Relaxed structures from a DFT study of the etch step Br2(g) → 2 Br (each on 1 Ge) (Br2 breaking its Br-Br bond) on bare Ge(100), with buckled dimers (p(2×2))

They can include metastable forms, forms that only their symmetry keeps from distorting, and reference structures, such as a clean host or a free molecule. Many lattices were held, and may come from another functional. Learned potentials proposed many of the starting structures, and made any amorphous part.

A slab (2 Br, 56 Ge and 16 H atoms), relaxed in r2SCAN+rVV10 with the first 32 atoms held:
74
Lattice="11.3135 0 0 0 11.3135 0 0 0 27.5" pbc="T T F"
H 3.683 0.842 6.007
H 9.322 0.855 6
H 4.815 1.974 6.007
H 10.459 1.992 6
H 0.855 3.665 6
H 6.498 3.683 6.007
H 1.992 4.802 6
H 7.63 4.815 6.007
H 3.665 6.511 6
H 9.34 6.498 6.007
H 4.802 7.649 6
H 10.472 7.63 6.007
H 0.842 9.34 6.007
H 6.511 9.322 6
H 1.974 10.472 6.007
H 7.649 10.459 6
Ge 2.828 0 6.938
Ge 8.485 0 6.938
Ge 0 2.828 6.938
Ge 5.657 2.828 6.938
Ge 2.828 5.657 6.938
Ge 8.485 5.657 6.938
Ge 0 8.485 6.938
Ge 5.657 8.485 6.938
Ge 1.414 1.414 8.352
Ge 7.071 1.414 8.352
Ge 4.243 4.243 8.352
Ge 9.899 4.243 8.352
Ge 1.414 7.071 8.352
Ge 7.071 7.071 8.352
Ge 4.243 9.899 8.352
Ge 9.899 9.899 8.352
Ge 11.297 0.015 9.764
Ge 8.532 2.782 9.769
Ge 2.789 2.868 9.762
Ge 0.011 5.642 9.758
Ge 5.657 5.658 9.773
Ge 2.867 8.444 9.762
Ge 8.448 8.524 9.762
Ge 5.668 11.304 9.759
Ge 4.225 1.428 11.088
Ge 7.099 4.209 11.114
Ge 9.883 7.083 11.082
Ge 1.424 9.879 11.084
Ge 9.917 1.395 11.285
Ge 1.387 4.253 11.262
Ge 4.262 7.055 11.263
Ge 7.058 9.923 11.26
Ge 2.799 0.026 12.457
Ge 5.64 2.824 12.501
Ge 8.491 5.667 12.497
Ge 11.276 8.509 12.462
Ge 0.009 2.828 12.748
Ge 2.84 5.637 12.711
Ge 5.676 8.474 12.712
Ge 8.478 11.303 12.745
Ge 1.347 7.127 14.008
Ge 4.183 9.965 14.004
Ge 1.581 1.432 14.065
Ge 7.119 1.574 14.097
Ge 4.202 4.097 14.1
Ge 9.741 4.198 14.098
Ge 7.224 7.111 14.095
Ge 9.874 9.735 14.064
Ge 4.958 0.789 14.901
Ge 6.349 4.966 14.869
Ge 10.527 6.357 14.909
Ge 2.237 9.076 15.224
Ge 0.443 10.866 15.182
Ge 3.213 2.421 15.728
Ge 8.04 3.275 15.716
Ge 8.889 8.105 15.726
Br 11.22 0.075 17.399
Br 2.848 8.46 17.394
